Simulation summary

(0001) face of ruthenium with 25% of its hcp hollows filled by oxygen in a 2×2 superstructure, surface Ru atom (bonded to 9 Ru, and to Cl of the adsorbate; 1.2 Å below the adsorbate-free surface's top heavy atom) beside intact adsorbed GeCl4, coverage 0.99 × 10¹⁴ cm⁻² / r2SCAN+rVV10 (remark: at best metastable, as a reacted form is lower) / shortest bond length Ru-Ru 2.58 Å / longest bond length Ru-Ru 2.72 Å / bond length Ru-Cl (to the adsorbate) 2.52 Å